DFT results

1. orthorhombic Ga2CuAsSe2 (Cmc2_1), (010) face, 10.3 Å thick: HSE06 CBM depth below vacuum 3.77 eV
2. tetragonal Ag2RhMg3 (P4/mmm), (110) face, 11.2 Å thick: MS1 (remark: doubtful: it includes the strain energy of another functional's geometry) surface energy σ 1.21 J/m^2
3. Sc3IrO7 (C2221): HSE12s (remark: not the ground state) maximum site-projected spin moment 1.118 μB
4. ZrW2Te6 (P-31m): vdW-DF3-opt2 E_form -0.17 eV atom⁻¹
5. monoclinic Cd4Mg3S6Se (Cm), Bi_S (site 2 of 6), 1 out of 12: r2SCAN substitution energy E_sub 4.10 eV
6. tetragonal BiOBr (P4/nmm), neutral V_O, calculated in a cell of 24 atoms: HSE06+D3(BJ) computed largest gap near EF 2.287 eV, computed occupied-unoccupied gap 2.287 eV [observed: undoped BiOBr (P4/nmm): band gap = 2.75 eV (indirect)]
7. BaCu2O2 (I41/amd), Sc substituting for Ba, 1 in 6: HSE06 computed largest gap near EF 1.931 eV, computed occupied-unoccupied gap 0.000 eV
8. rhombohedral CrRbSe2 (R3m), (11-20) face, 7.6 Å thick: r2SCAN ionisation energy 3.48 eV
9. tetragonal Ir8Hf (I4/mmm): SevenNet-l3i5 (machine-learned potential) B0 304 GPa
10. monoclinic TiAl2PbO6 (C2/c), neutral V_Ti, vs. pure elements, 40 atoms/cell: HSE06 ΔEf 12.68 eV
11. monoclinic Hf2Sc3N4 (C2/m), (001) face, 13.4 Å thick: r²SCAN+SOC electronic density of states near the Fermi level (within about 0.2 eV) 0.449 states/eV per atom
12. orthorhombic ZnCdS2 (Pmc2_1), (010) face, 20.6 Å thick: HSE06 ionisation energy 6.48 eV
13. tetragonal Al2AgNi (P4/mmm), (110) face, 10.2 Å thick: TM (remark: doubtful: it includes the strain energy of another functional's geometry) surface energy σ 1.63 J/m^2
14. orthorhombic GaZn2NO2 (Cmc2_1), (100) face, 14.4 Å thick: HISS CBM depth below vacuum 3.15 eV
15. hexagonal AlPt2Y3Mg3 (P-62m), (10-10) face, 6.4 Å thick: r²SCAN+SOC vacuum work function 3.04 eV
16. monoclinic Cs2TeO2F4 (C2/m): PBEsol (remark: doubtful) harmonic mean of the directional hole effective masses 3.374 m_0
17. trigonal Au2Pd7 (P-31m), neutral Au_Pd (next to 2 Au and 10 Pd), calculated in a cell of 27 atoms: r2SCAN average displacement of first-nearest-neighbor atoms away from the defect site 0.013 Å, largest displacement of a host atom 0.017 Å
18. Al2PAs (R-3m): PBEsol elastic stiffness coefficient c33 148.1 GPa, elastic stiffness coefficient c44 59.35 GPa, VRH Poisson's ratio 0.280
19. monoclinic NbLaBa2O6 (C2/m): DD-RSH-CAM computed largest gap near EF 5.785 eV, computed occupied-unoccupied gap 5.785 eV
20. trigonal BiGaCsH (P3m1), (11-20) face, 6.8 Å thick: r2SCAN ionisation energy 3.72 eV
21. trigonal Ni2Rh7 (P-31m): PBEsol electronic density of states near the Fermi level (within about 0.4 eV) 1.587 states/eV per atom, spin polarization P close to the Fermi level -0.96 %, maximum site-projected spin moment 0.280 μB
22. orthorhombic ZnRu6V5 (Cmmm), (010) face, 18.9 Å thick: PBEsol surface energy σ 2.97 J/m^2
23. monoclinic AuPd8Ca3 (Cm): optB88-vdW electronic density of states near the Fermi level (within about 0.4 eV) 0.569 states/eV per atom
24. Cs3AuO (P63/mmc), neutral Cs vacancy, 30-atom cell: r2SCAN M_tot per cell 0.999 μB, maximum site-projected spin moment 0.247 μB
25. tetragonal LaVO4 (I41/amd), Ca substituting for La, 1 in 6: r2SCAN M_tot per cell 1 μB, maximum site-projected spin moment 0.065 μB
26. tetragonal InPd2Yb2 (P4/mbm): r²SCAN+SOC electronic density of states near the Fermi level (within about 0.4 eV) 4.003 states/eV per atom
27. orthorhombic Cu3InO2 (Cmce), (110) face, 6.9 Å thick: HSEsol (remark: doubtful: it includes the strain energy of another functional's geometry) surface energy σ 0.60 J/m^2
28. SnTaVS6 (Cm): rev-vdW-DF2 computed bandgap 0.00 eV
29. monoclinic Ni2Co2Ir4Al5Sc3 (Pm): r2SCAN net magnetization 0.16 Bohr magnetons per atom
30. triclinic TaBiO4 (P-1), Mo_Bi (site 2 of 2), 1 out of 4: HSE06 computed occupied-unoccupied gap 2.218 eV, M_tot per cell 3 μB
31. tetragonal Al4Ag2Ni (I4mm), (100) face, 4.3 Å thick: HSEsol vacuum work function 4.36 eV
32. ScIn4N5, (100) film, about 7 Å thick ({310} on the underlying cubic axes), with Y for the outermost In: PBEsol CBM depth below vacuum 3.04 eV